Computed values

amorphous Zn2SiO4, reaction Si-O + HF → Si-F + H-O of one molecule with one Si-O bond, at one 1.63 Å bond picked as typical, with the attacked Si bonded to 4 O, and the leaving O to 1 Si and 2 Zn at angles of 122° and 129° to the bond by PBE0-D3(BJ) on r2SCAN+rVV10 geometries (remark: barely checked against measurements; a learned potential made the glass; other bonds change too; probably about 0.2 eV too low, to judge by coupled cluster on molecules; the search is unsure in glasses with a metal; the molecule is no longer intact at the start; a higher saddle may lie on the way) => activation barrier ΔE‡ referenced to the molecule's most stable precursor state at the bond 0.11 eV
SiH3(NMe2) adsorbed on chlorinated rutile TiO2(110), with 2.6 terminal Cl and 2.6 bridging Cl per nm², coverage 0.87 per nm², reacted: split into SiC2H8N (on O) and H (on O), 1 Si-H bond opened by r2SCAN+rVV10 (remark: not checked against measurements; electrons probably enter the slab's conduction band, so it's sensitive to the cell and method; depends on the slab's thickness; other products may be lower) => energy change on reactive adsorption of the gas-phase molecule (negative if exothermic) -1.57 eV
low-density SiO₂ glass, one N2 molecule, at the bottleneck of one simulation cell, within a ring of 8 Si and 8 O, centered 2.37 Å from the nearest atom of the unperturbed glass, shortest contact N···O 2.64 Å by r2SCAN on r2SCAN+rVV10 geometries (remark: not checked against measurements; the glass is a bond-switching model) => activation energy for permeation, from the gas phase to the top of the easiest path through the glass 0.73 eV, bottleneck energy of the easiest diffusion path through the glass, relative to the most stable site 0.79 eV
diamond cubic silicon (Fd-3m, No. 227), nearest-neighbor Ge(Si)–Siᵢ pair, charge -1, spin 1/2, about Cs symmetry, nucleus: Si with 4 Si at 2.33 to 2.35 Å, 3.99 Å from the atom with the most spin, mean of 2 alike by hybrid DFT (HSE06) (remark: probably depends on the cell's size; sensitive to the k-mesh) => Voronoi atomic spin population ρ 0.009 electrons, s contribution to the site's PAW-sphere spin magnetisation 0.004 electrons, atomic p spin population ρp (PAW sphere) 0.001 electrons
wurtzite GaN with In on 41.7% of the cation sites, stress-free, one quasi-random Ga28In20N48 cell by DFT (r2SCAN) (remark: not checked against measurements) => lattice parameter a 3.334 Å, cell parameter c 5.408 Å
H2 adsorbed on Ru(0001) precovered with 1.3 chd per nm², 1.59 nm² cell, chd: 1,3-cyclohexadiene by RPBE//rev-vdW-DF2 (remark: the same calculation in rev-vdW-DF2 missed its lab check on clean surfaces; it may split as it lands; the search may have missed a lower arrangement of the layer; the clean surface's cell may differ in width) => ΔE_ads relative to the clean surface (positive = weaker adsorption) 0.03 eV
the Σ17 (530)[001] symmetric tilt grain boundary in CsCl-type RuAl by DFT (PBEsol) (remark: not checked against measurements; may depend on the cell's size) => grain boundary energy 1.486 J/m^2
a-SiO_x with x = 1.75 (simulation cell: Si₄₀O₇₀), one H2O molecule, site of lowest insertion energy in one supercell, nearest atom of the unperturbed glass 2.71 Å from its center, tightest contact H–O 2.06 Å, thermal motion neglected by r2SCAN+rVV10 (remark: the glass is a bond-switching model) => harmonic vibrational frequency of the guest's highest mode with the glass atoms frozen 3780 cm-1, 2nd highest harmonic frequency of the guest (host atoms fixed) 3680 cm-1, 3rd highest harmonic frequency from the guest-only partial Hessian 1590 cm-1, 4th highest harmonic vibrational wavenumber of the guest in the rigid glass 470 cm-1, 5th highest harmonic vibrational wavenumber of the guest in the rigid glass 410 cm-1, 6th highest harmonic vibrational wavenumber of the guest in the rigid glass 390 cm-1
0.25 ML O(fcc)/Ir(111)-(2×2), C atom (bonded to 2 H, C and Al; one of 3 alike) of intact adsorbed AlEt3, at a coverage of 0.98/nm² by r2SCAN on r2SCAN+rVV10 geometries (remark: at best metastable, as a reacted form is lower) => ground-state Bader charge of C -0.59 e, Bader charge of C with the core hole (hole charge included) -1.31 e, Bader electron gain ΔN of the adsorbate in response to core ionization (overestimates the transferred charge) 0.47
CoAl (Pm-3m), free-standing 0.55 nm diameter [100] nanowire, 6 atoms per repeat, as Al3Co3 by RPBE on rescaled PBEsol geometries (remark: its moments gain little, and may vanish with more k-points) => density of states at the Fermi level 0.827 states/(eV atom)
initially bare HfO₂(-111) (monoclinic phase), 1.5 O/nm² exchanged, 2 Cl in for every O out, lateral cell area of 1.31 nm² by r2SCAN+rVV10 (remark: from a provisional projection) => initial-state average ICOHP of the back bonds to O left unbroken, for surface Hf that gains 1 added Cl neighbors -4.36 eV, post-modification mean ICOHP of surviving back bonds to O at surface Hf bonded to 1 added Cl -4.40 eV
(111)-oriented TiN with one NH on every N site of the next growth layer, N atom (in C6H18HfN3; bonded to 2 C and Hf; accepting an H bond from N; one of 3 alike) of the adsorbed product of the step N-H* + Hf(NMe2)4 → N-Hf(NMe2)3* + HNMe2, at a coverage of 1.08/nm² by r2SCAN on r2SCAN+rVV10 geometries (remark: an idealized termination; the product may have lower forms) => ground-state Bader charge of N -1.29 e, range of initial-state N 1s core-level shifts among like atoms (max − min) 0.12 eV
fluorinated α-Al₂O₃(0001) with 10.2 F/nm², reaction AlBr* + F* + SiBr4(g) → AlBr2* + SiFBr3(g) at a top Al atom (originally bonded to 3 F and 3 O), 1.37 nm² supercell with the surface rebuilt by ωB97M-V//r2SCAN+rVV10 (remark: not checked against measurements; the starting site has a lower form; the surface has many rebuilt forms, and lower ones may exist) => reaction energy ΔE for taking up the ligand -0.24 eV
SiClF_ads → SiCl_ads + F_ads on silicon-terminated tetragonal MoSi₂(112) by RPBE//rev-vdW-DF2 (remark: the saddle has no imaginary mode on a rigid slab; the surface itself rearranges) => ETS − EIS, with the adsorbed reactant as initial state 0.80 eV
Sc-doped monoclinic HfO₂ (P21/c) with 6.25% of cation sites doped, charge-compensating O vacancies on 1.56% of O sites and uncompensated O vacancies on a further 1.56%, zero pressure, one Hf₃₀Sc₂O₆₂ SQS by HSE06 on r2SCAN+rVV10 geometries (remark: not checked against measurements) => relative energy with respect to the ferroelectric Pca2_1 phase -63.6 meV per formula unit
gas-phase ion-pair formation e⁻ + Mo(NtBu)Br → MoBr⁻ + NtBu⁺ (rearranged) + e⁻ by ωB97M-V//ωB97X-D3(BJ) (remark: not checked against measurements) => thermochemical threshold at 0 K 9.20 eV
AlN (wurtzite), Sc content 8.33% of cation sites, (0001) growth plane, +2% biaxial strain, disorder represented by a single quasi-random Al₄₄Sc₄N₄₈ supercell by r2SCAN+rVV10 (remark: this method missed its lab check) => squared thickness-mode coupling factor k_t² 16.1 %
splitting of a free IrF₂ molecule into neutral IrF and F fragments by CCSD(T)//ωB97X-D3(BJ) (remark: not checked against measurements) => 0 K bond dissociation energy 4.87 eV
cubic yttria, nearest-neighbor Hᵢ–Oᵢ pair, charge -1, atom: O with 1 H at 1.01 Å, 4 Y at 2.30 to 2.43 Å and 6 O at 2.44 to 2.68 Å, part of the defect by HSE06 ΔSCF on r2SCAN geometries (remark: such values missed their lab check) => ΔBE(O 1s) vs. defect-free bulk 0.58 eV
pair of neutral Kr and Pt atoms in vacuum, most stable electronic state found within the spin-unrestricted approach by scalar-relativistic r2SCAN => total spin squared ⟨S²⟩ at an interatomic distance of 2.4 Å 0.00, total spin squared ⟨S²⟩ at an interatomic distance of 2.6 Å 2.00
metal-insulator-metal stack (amorphous SiO₂, TiN(001) electrodes, O excess of 1.7 atoms/nm²), O atom (bonded to 2 Si at 1.62 to 1.71 Å with an angle of 96°; 2.5 Å from the defect's centre; 3.8 Å into the amorphous SiO2 from the electrode's outer plane) at interstitial H (2.0 Å into the amorphous SiO2 from the electrode's outer plane) in a stack by r2SCAN ΔSCF (remark: atoms' shifts narrowly missed their lab check; one small model of the interface) => XPS binding-energy shift of O 1s from the same atom's defect-free value -1.21 eV
wurtzite AlN (P63mc), Al on N's site, in its lowest form at each charge by DFT (r2SCAN) (remark: not checked against measurements) => lowest of the three principal elastic dipole components, charge -1, Fermi level pinned to the VBM (positive = lattice dilation) 23.8 eV, second-largest principal value of the elastic dipole tensor Pij at q = -1 with the Fermi level at the valence band edge (positive sign for expansion) 29.0 eV, elastic dipole tensor, max. principal value (q = -1, EF at VBM, > 0 for expansion) 35.5 eV
Ru₂Al₃ (I4/mmm, No. 139), Cl bound to the Ru vacancy, Cl coordination: 4 Ru + 5 Al, one Al shifted from Al site to Ru site, includes vacancy creation, reference states: gaseous Cl₂ for Cl, pure element for removed Ru by r2SCAN+rVV10 on rescaled r2SCAN geometries (remark: not checked against measurements) => solution energy without ZPE correction 3.66 eV, dissolution energy with r2SCAN zero-point correction 3.70 eV
beta-gallium(III) oxide, nearest-neighbor Be(Ga)–Hᵢ pair, charge 0, at a 4-fold site of Ga, Cs symmetry, atom: the defect's Be, with 4 O as neighbours by DFT (r2SCAN) => on-site force constant along the stiffest axis (all other atoms fixed) 19.1 eV/Å², second-largest eigenvalue of the single-atom Hessian (all other atoms frozen) 13.6 eV/Å², smallest eigenvalue of the on-site force-constant matrix with all other atoms held fixed 5.61 eV/Å²